Q: What does hybrid DFT (HSE06) give for the (11-20) surface of Nb2GaC (space group R-3m) (6.2 Å film)?
A: The E_vac − E_F is 3.57 eV.

Q: What does DFT (r2SCAN) give for neutral V_Mg (site 5 of 5) in Mg15Sc (space group P-6m2) (in the scandium-rich limit, using a cell of 48 atoms)?
A: The E_f is 1.06 eV.

Q: What does SG4 give for the AuSn5Sb4(100) surface (space group I4/mmm) (thickness t = 8.5 Å)?
A: The calculated electronic band gap is 0.00 eV.

Q: What does rev-vdW-DF2 give for Hg2SeS (space group P2_1/m)?
A: The G_H is 9.71 GPa, the E_VRH is 25.27 GPa, the highest Γ-point phonon frequency of the simulation cell is 301.7 cm^-1 and the ν_H is 0.302.

Task: estimate the SG4 result for Hf_W in WAl5 (space group C2/c) (1/6 substitution) (remark: doubtful: it includes the strain energy of another functional's geometry).
Answer: substitution energy E_sub -0.35 eV

Q: What does DFT (r2SCAN) give for the PbFCl-type HoSF(100) surface (thickness t = 3.7 Å)?
A: The CBM depth below vacuum is 5.39 eV.

Task: estimate the HSEsol result for the BaIrO3(10-10) surface (space group P6_3mc) (thickness t = 4.9 Å) (remark: doubtful: it includes the strain energy of another functional's geometry).
Answer: surface energy γ 0.52 J m-2

Task: estimate the PET-OMAD-S (machine-learned potential) result for the CaLaPt4In2(11-20) surface (space group P-6m2) (thickness t = 4.6 Å).
Answer: surface energy γ 0.96 J m-2

Q: What does r²SCAN-L give for Sr2Bi2Cu2S4TeSe (space group Amm2) (remark: doubtful: it includes the strain energy of another functional's geometry)?
A: The ΔH_mix relative to SrBiCuS2Se (Cmcm) and SrBiCuS2Te (Cmcm) is 4.843 meV atom⁻¹.

Task: estimate the PET-OMat-S (machine-learned potential) result for CaAu4Ag2 (space group I4/mmm).
Answer: bulk modulus B_0 86 GPa

Task: estimate the DFT (r2SCAN) result for B5N3PAs (space group Imm2).
Answer: unit cell dimension a 2.864 Å, cell parameter along the b axis 2.875 Å and c-axis lattice parameter 20.23 Å

Task: estimate the HSE06+D3(BJ) result for a sheet of NbOBr2 (space group P-1) (1 ML).
Answer: calculated smallest direct gap 2.059 eV

Task: estimate the DFT (r2SCAN) result for Ni_Co in NbIrCo4 (space group F-43m) (1/16 substitution).
Answer: unit cell dimension a 6.669 Å, ⟨d⟩ from the doped site to its 6 NNs 2.374 Å and atomic volume change ΔΩ/Ω_0 -0.195 %

Q: What does PBEsol+DMFT give for RhAsS (space group P2_13)?
A: The long-time d-shell moment in the paramagnet (maximum over sites) is 0.004 μB and the largest equal-time local magnetic moment of any d shell is 1.176 μB.

Task: estimate the r²SCAN+D3(BJ)-ATM result for SrCa2Te3 (space group Immm).
Answer: formation energy -1.97 eV/atom

Task: estimate the hybrid DFT (HSE06) result for Zr2FePtAs2 (space group I-42d).
Answer: ρ 9.122 g/cc, mean distance to the closest neighbouring atom 2.542 Å, unit cell dimension a 6.000 Å, c-axis lattice parameter 11.80 Å and average nearest-neighbor distance around As (CN = 10) 2.825 Å

Q: What does DFT-PBEsol give for the Ti3VCo4(110) surface (space group P4/mmm) (thickness t = 10.4 Å)?
A: The total magnetic moment per atom is 0.24 μB/atom.

Q: What does DFT-PBEsol give for Y2Pd5Cu5 (space group Pmmm)?
A: The N(E) within ~0.4 eV of E_F is 0.332 states/eV per atom.

Q: What does DFT-PBEsol give for Bi_Ca in CaF2 (space group Fm-3m) (1/16 substitution)?
A: The total spin magnetic moment of the cell is 1 μB and the maximum atom-resolved spin moment is 0.301 μB.

Task: estimate the BLYP+D3 result for the BaAl2Te4(100) surface (space group P4/nbm) (thickness t = 4.2 Å).
Answer: CBM depth below vacuum 2.48 eV

Q: What does rev-vdW-DF2 give for Cd_La (site 2 of 2) in triclinic La2W2O9 (1/4 substitution)?
A: The total spin magnetic moment of the cell is 0.999 μB and the maximum atom-resolved spin moment is 0.386 μB.

Task: estimate the DFT (LDA) result for Br_F (site 1 of 3) in a sheet of In3SeF7 (1/21 substitution) (remark: doubtful: it includes the strain energy of another functional's geometry).
Answer: substitution energy E_sub 1.60 eV

Task: estimate the DFT (r2SCAN) result for a (100) film of SrInP (film thickness ~7 Å, plane indexed on the ordered lattice) (remark: doubtful).
Answer: N(E) within ~0.2 eV of E_F 0.378 states/eV per atom

Task: estimate the DFT (r2SCAN) result for Zr6PdTe2 (space group P31m).
Answer: N(E) within ~0.4 eV of E_F 0.642 states/eV per atom

Task: estimate the DFT (r2SCAN) result for a neutral Ca-on-Au antisite in CaAu2Ge2 (space group I4/mmm) (25-atom cell).
Answer: average outward displacement of the defect's nearest neighbors 0.232 Å and largest displacement of a host atom 0.234 Å

Task: estimate the DFT-PBEsol result for Hg substituting for Zn (site 1 of 3) in SrZn11 (space group I41/amd) (1 in 22).
Answer: substitution energy E_sub 0.02 eV

Task: estimate the HISS result for a sheet of OsO2Cl2 (space group I4/mmm) (1 ML) (remark: doubtful).
Answer: maximum atom-resolved spin moment 0.535 μB

Q: What does DFT (LDA) give for the CaCu2Al2(100) surface (space group I4/mmm) (thickness t = 4.1 Å) (remark: doubtful)?
A: The N(E) within ~0.2 eV of E_F is 0.590 states/eV per atom.

Task: estimate the DFT (r2SCAN) result for the BaRuV2O8(10-10) surface (space group P-3m1) (thickness t = 4.8 Å).
Answer: total magnetic moment per atom 0.17 μB/atom

Q: What does DFT (r2SCAN) give for YSc3Si6Ge6 (space group Cm)?
A: The V/N is 18.2 Å³ per atom.

Q: What does GAM give for Mg4Ag6InHg (space group P2/m)?
A: The V/N is 20.0 Å³ per atom.

Task: estimate the DFT (r2SCAN) result for YRh4Ga2Al (space group R-3m).
Answer: N(E) within ~0.4 eV of E_F 0.270 states/eV per atom